First-principles data

At the r2SCAN+rVV10 level, amorphous 60.1HfO₂–15.6Y₂O₃–24.3SiO₂ (mol%) (remark: a learned potential made the glass) shows a density of 7.003 g/cm³, a Young's modulus of 120.033 GPa, a mean coordination of the cations of 6.019, a mean bond length of 2.106 Å and a formation energy of -3.615 eV/atom.
At the r2SCAN+rVV10 level, amorphous 50Nb₂O₅–27La₂O₃–23Al₂O₃ (mol%) (remark: a learned potential made the glass) shows a harmonic heat capacity (500 K) of 0.541 J/(g K) and a harmonic heat capacity (600 K) of 0.561 J/(g K).
According to r2SCAN+rVV10, amorphous 41.8In₂O₃–58.2ZnO (mol%) (remark: a learned potential made the glass) has a mean Born charge (In) of 3.21 e, a mean Born charge (O) of -2.13 e and a mean Born charge (Zn) of 2.12 e.
At the DFT (r2SCAN) level, Co₄₅B₃₄Fe₂₁ amorphous alloy (remark: a learned potential made the glass; this method failed its lab check) shows a vibrational thermal conductivity at 300 K of 0.88 W/(m K).
At the r2SCAN+rVV10 level, amorphous 58La₂O₃–42Nb₂O₅ (mol%) (remark: a learned potential made the glass) shows a harmonic heat capacity (500 K) of 0.440 J/(g K) and a harmonic heat capacity (600 K) of 0.452 J/(g K).
At the r2SCAN+rVV10 level, amorphous 88.9SiO₂–11.1P₂O₅ (mol%) (remark: a learned potential made the glass; this method failed its lab check; its conductivities tend to be low) shows a Allen-Feldman thermal conductivity at 300 K of 0.863 W/(m K) and a thermal diffusivity at 300 K of 0.513 mm²/s.
At the r2SCAN+rVV10 level, amorphous 93.6ZrO₂–6.4Y₂O₃ (mol%) (remark: a learned potential made the glass) shows a harmonic heat capacity (100 K) of 0.175 J/(g K), a harmonic heat capacity (150 K) of 0.279 J/(g K), a harmonic heat capacity (200 K) of 0.359 J/(g K), a harmonic heat capacity (250 K) of 0.417 J/(g K), a harmonic heat capacity (300 K) of 0.459 J/(g K) and a harmonic heat capacity (400 K) of 0.511 J/(g K).
At the hybrid DFT (HSE06) level, tantalum-site chromium in a-Ta₂₈.₅₇O₇₁.₄₃ (⟨…⟩ over sites) (remark: this method failed its lab check; a learned potential made the glass) shows a transition level above valence band (-2/-3) of 3.95 eV, a transition level below conduction band (-2/-3) of 0.94 eV, a transition level above valence band (0/-2) of 2.10 eV and a transition level below conduction band (0/-2) of 2.78 eV.